Crystal; System; Method; Remark; Result
hydrogen-passivated silicon (110) surface outside the reaction site; "reaction SiH4(g) → SiH3* + H* (dissociative adsorption; SiH3 goes to the Ge atom and H to the Si atom) at two bonded surface atoms (bare Si and bare Ge), 1.25 nm² cell"; transition-state theory on rev-vdW-DF2//r2SCAN+rVV10; r2SCAN+rVV10 missed its lab check on barriers; "log rate (base 10, s⁻¹ per free site) with the gas at 1 Torr as the initial state, at 400 °C 0.5; log rate (base 10, s⁻¹ per free site) with the gas at 1 Torr as the initial state, at 600 °C 1.0; log rate (base 10, s⁻¹ per free site) with the gas at 1 Torr as the initial state, at 800 °C 1.4; log rate (base 10, s⁻¹ per free site) with the gas at 1 Torr as the initial state, at 1000 °C 1.7; log10 of the rate constant in s⁻¹ from the adsorbed state at 400 °C 8.2; log10 of the rate constant in s⁻¹ from the adsorbed state at 600 °C 9.0"
otherwise Cl-covered Si(001)-2×1; reaction BCl3(g) → BCl2* + Cl* (dissociative adsorption) at the two atoms of one dimer (bare Si and bare Si), 2.36 nm² cell; transition-state theory on HSE06-D3(BJ)//r2SCAN+rVV10 with a ωB97M-V cluster correction; "r2SCAN+rVV10 missed its lab check on barriers; a barrierless path may exist"; "lg(r/s⁻¹) per vacant site for reaction from the gas phase at 400 °C and 1 Torr 2.8; lg(r/s⁻¹) per vacant site for reaction from the gas phase at 600 °C and 1 Torr 2.6; lg(r/s⁻¹) per vacant site for reaction from the gas phase at 800 °C and 1 Torr 2.6; lg(r/s⁻¹) per vacant site for reaction from the gas phase at 1000 °C and 1 Torr 2.6; log10 of the rate constant (s⁻¹) for reaction from the adsorbed state at 400 °C 10.7; log10 of the rate constant (s⁻¹) for reaction from the adsorbed state at 600 °C 11.0"
amorphous SiO2 with an areal OH density of 4.1 groups/nm²; reaction O-H* + Si(nPr)Cl3 → O-SiCl3* + C3H8 (first ligand exchange), 1.45 nm² cell; transition-state theory on RPBE//r2SCAN+rVV10; "r2SCAN+rVV10 missed its lab check on barriers; one patch of a glass that a learned potential made"; "log rate (base 10, s⁻¹ per free site) with the gas at 1 Torr as the initial state, at 100 °C -33.6; log rate (base 10, s⁻¹ per free site) with the gas at 1 Torr as the initial state, at 200 °C -26.7; log rate (base 10, s⁻¹ per free site) with the gas at 1 Torr as the initial state, at 300 °C -22.2; log rate (base 10, s⁻¹ per free site) with the gas at 1 Torr as the initial state, at 400 °C -19.0"